Within DFT-LDA, a substitutional iridium impurity at the germanium site in rutile GeO2 in P42/mnm, #136 (1 in 8) (remark: doubtful: it includes the strain energy of another functional's geometry) is found to have a substitution energy of 3.19 eV.